At the ωB97X-D3(BJ) level, an intermediate of the gas-phase protolysis W(NH2)3Cl3 + NH3 → W(NH2)4Cl2 + HCl (singlet, whose only reacting bonds are the old H-N and the new W-N) shows a separation of the hydrogen and chlorine atoms between which the reaction forms a bond of 2.13 Å and a H-Cl Mayer bond order (bond formed by the reaction) of 0.23. According to r2SCAN+rVV10, the etch reaction SnF4(s) + 2 NH3(g) → SnF2(NH2)2(g) + 2 HF(g) of periodic bulk crystal of SnF₄ (I4/mmm) has an energy change of the overall reaction per etched atom of 2.93 eV.